{"compound": "MoBi15As8S12", "space_group": "No. 156", "method": "r2SCAN+rVV10", "remark": "the magnetic order is undecided", "max. atomic moment [μ_B]": 1.83, "saturation magnetization [T]": 0.04, "energy gain of the FM state over the most stable alternative spin configuration [meV per magnetic atom]": 0.0}
{"compound": "PdF2", "space_group": "No. 87", "method": "r2SCAN meta-GGA", "max. atomic moment [μ_B]": 1.36, "saturation magnetization [T]": 0.00, "energy gain of the FM state over the most stable alternative spin configuration [meV per magnetic atom]": -65}
{"compound": "GeTa4Mo4Se15", "space_group": "No. 8", "method": "r2SCAN meta-GGA", "max. atomic moment [μ_B]": 0.33, "saturation magnetization [T]": 0.00, "spin polarization ratio at the Fermi energy (absolute value) [%]": 50}
{"compound": "Mo12AlLu6GdO48", "space_group": "No. 1", "method": "r2SCAN meta-GGA", "remark": "the magnetic order is undecided", "max. atomic moment [μ_B]": 6.85, "saturation magnetization [T]": 0.06, "energy gain of the FM state over the most stable alternative spin configuration [meV per magnetic atom]": 0.0}